DFT results

Compound; Space group; System; Method; Remark; Result
intermetallic NbNi2; Fd-3m; ε_biax = +0.8% in the (001) plane; PET-OMat-S (machine-learned potential); -; "E_strained − E_unstrained 1.543 meV/atom; average in-plane stress (σ_xx + σ_yy)/2 (tensile > 0) 2.328 GPa"
hafnium(IV) silicate (HfSiO4); I41/amd; +1.5% uniaxial deformation along [110], cell otherwise fixed; PET-OMAD-S (machine-learned potential); -; "E_strained − E_unstrained 2.157 meV/atom; uniaxial stress (tension positive) 4.258 GPa"
Ag5BiO5 (silver bismuth oxide); C2/m; (001)-plane biaxial strain: +1.6%, cell clamped out of plane; MACE-MPA-0 (machine-learned potential); -; "E_strained − E_unstrained 3.203 meV/atom; average in-plane stress (σ_xx + σ_yy)/2 (tensile > 0) 1.964 GPa"
intermetallic VCo; Pm-3m; ε_[111] = -1.5%, uniaxial; PET-OMat-S (machine-learned potential); -; "E_strained − E_unstrained 2.110 meV/atom; uniaxial stress (tension positive) -3.725 GPa"
C3 N6 Y2; C2/m; +2% uniaxial deformation along [010], cell otherwise fixed; PBEsol; -; "E_strained − E_unstrained 1.813 meV/atom; uniaxial stress (tension positive) 2.547 GPa"
ordered Mo0.75W0.25Te2; Imm2; -2.4% uniaxial deformation along [100], cell otherwise fixed; r2SCAN+rVV10; doubtful: two programs disagree under rev-vdW-DF2; E_strained − E_unstrained 6.718 meV/atom
inverse Heusler Mn2CoAl; -; sheared by +1.8% between the [110] and [001] axes; MACE-MPA-0 (machine-learned potential); -; "E_strained − E_unstrained 1.347 meV/atom; shear stress σ_s 2.045 GPa"
K4Au2PBi; Amm2; +2% uniaxial strain along [100]; PET-OMAD-S (machine-learned potential); -; "E_strained − E_unstrained 0.420 meV/atom; uniaxial stress (tension positive) 0.137 GPa"
intermetallic VPd3; P63/mmc; (0001)-plane biaxial strain: +1.5%, cell clamped out of plane; rVV10; -; "E_strained − E_unstrained 8.296 meV/atom; average in-plane stress (σ_xx + σ_yy)/2 (tensile > 0) 5.537 GPa"
Al1 Mg2 Na1 S3 Se1; Cm; ε_biax = +2% in the (010) plane; PBEsol; -; "E_strained − E_unstrained 2.508 meV/atom; average in-plane stress (σ_xx + σ_yy)/2 (tensile > 0) 0.963 GPa"
15R-zinc monosulfide; -; ε_biax = +4.5% in the (0001) plane; Stillinger-Weber (force field); -; "E_strained − E_unstrained 25.71 meV/atom; average in-plane stress (σ_xx + σ_yy)/2 (tensile > 0) 5.176 GPa"
ordered HgSe0.75Te0.25; R3m; ε_biax = -2% in the (0001) plane; r²SCAN; -; "E_strained − E_unstrained 6.236 meV/atom; average in-plane stress (σ_xx + σ_yy)/2 (tensile > 0) -1.588 GPa"
wurtzite zinc polonide; -; ε_biax = +1% in the (0001) plane; r²SCAN; -; "E_strained − E_unstrained 1.730 meV/atom; average in-plane stress (σ_xx + σ_yy)/2 (tensile > 0) 0.862 GPa"
Mg2 S1 Se4 Zn3; R3m; ε_biax = +3% in the (10-10) plane; PET-MAD-S 1.6 (machine-learned potential); -; "E_strained − E_unstrained 13.17 meV/atom; average in-plane stress (σ_xx + σ_yy)/2 (tensile > 0) 2.921 GPa"
PdIn2F5 (palladium indium fluoride); P4/mmm; (001)-plane biaxial strain: +2%, cell clamped out of plane; PET-OMat-S (machine-learned potential); -; "E_strained − E_unstrained 1.837 meV/atom; average in-plane stress (σ_xx + σ_yy)/2 (tensile > 0) 0.705 GPa"
BiAs2InSe2Te4; Pm; +3% biaxial strain in the (001) plane; r2SCAN+rVV10; -; "E_strained − E_unstrained 10.93 meV/atom; average in-plane stress (σ_xx + σ_yy)/2 (tensile > 0) 1.897 GPa"